* MgCdO2 [P4/mmm]: r2SCAN meta-GGA density 6.020 g/cm³, mean distance to the nearest neighbour 2.266 Å, mean distance from Mg to its 6 nearest neighbours 2.266 Å, mean distance from Cd to its 6 nearest neighbours 2.266 Å
* Si4C3Sn [P3m1]: GGA-PBEsol density 4.021 g/cm³, mean distance to the nearest neighbour 1.953 Å, lattice constant a 3.342 Å, lattice constant c 11.40 Å, mean distance from C to its 4 nearest neighbours 2.027 Å
* Zr4CN3 [Pm-3m]: GGA-PBEsol density 7.237 g/cm³, mean distance to the nearest neighbour 2.290 Å, lattice constant a 4.581 Å, mean distance from N to its 6 nearest neighbours 2.290 Å, mean distance from C to its 6 nearest neighbours 2.290 Å
* Sn2SiGeO8 [Pmmm]: r2SCAN meta-GGA density 6.181 g/cm³, mean distance to the nearest neighbour 1.901 Å, lattice constant a 3.002 Å, lattice constant b 6.398 Å, lattice constant c 6.521 Å, mean distance from Ge to its 6 nearest neighbours 1.955 Å
* Al4Sb3Bi [Pmm2]: GGA-PBEsol density 4.726 g/cm³, mean distance to the nearest neighbour 2.680 Å, lattice constant a 4.397 Å, lattice constant b 8.795 Å, lattice constant c 6.198 Å, mean distance from Al to its 4 nearest neighbours 2.690 Å
* CoRuSi4 [P4/mmm]: DFT-LDA density 5.668 g/cm³, mean distance to the nearest neighbour 2.301 Å, mean distance from Co to its 8 nearest neighbours 2.274 Å, mean distance from Ru to its 8 nearest neighbours 2.440 Å
* In3GaSb4 [P-43m]: DFT-LDA density 5.810 g/cm³, mean distance to the nearest neighbour 2.706 Å, lattice constant a 6.362 Å, mean distance from In to its 4 nearest neighbours 2.789 Å, mean distance from Ga to its 4 nearest neighbours 2.657 Å
* GaSc2AlO6 [R3]: GGA-PBEsol density 4.600 g/cm³, mean distance to the nearest neighbour 1.938 Å, lattice constant a 5.123 Å, lattice constant c 13.47 Å, mean distance from Al to its 6 nearest neighbours 1.932 Å, mean distance from Sc to its 6 nearest neighbours 2.118 Å
* Li3Ga2AlS6 [C2/m]: GGA-PBEsol density 3.290 g/cm³, mean distance to the nearest neighbour 2.469 Å, lattice constant a 6.066 Å, lattice constant b 10.51 Å, lattice constant c 6.343 Å, β of the conventional cell 108.6 °
* In4AlGaP2As4 [P1]: GGA-PBEsol density 5.021 g/cm³, mean distance to the nearest neighbour 2.457 Å, lattice constant a 7.176 Å, lattice constant b 7.190 Å, lattice constant c 7.198 Å, mean distance from Ga to its 4 nearest neighbours 2.442 Å
* In2Ga2TeSe3 [Fmm2]: GGA-PBEsol density 5.932 g/cm³, mean distance to the nearest neighbour 2.651 Å, lattice constant a 6.370 Å, lattice constant b 11.43 Å, lattice constant c 11.29 Å, mean distance from Se to its 2 nearest neighbours 2.441 Å
* lead zirconate titanate 50/50 (Pb2ZrTiO6) [I4mm]: GGA-PBE (remark: doubtful) density 7.663 g/cm³, mean distance to the nearest neighbour 2.053 Å, lattice constant a 5.701 Å, lattice constant c 8.659 Å, mean distance from Ti to its nearest neighbour 1.803 Å, mean distance from Zr to its nearest neighbour 1.931 Å